Calculated properties

crystal  symmetry  functional  remark  highest Γ-point phonon frequency [cm⁻¹]
Cd<sub>2</sub>Hg<sub>6</sub>S<sub>5</sub>Te<sub>3</sub>  P3m1, #156  Stillinger-Weber (force field)  without LO-TO splitting  352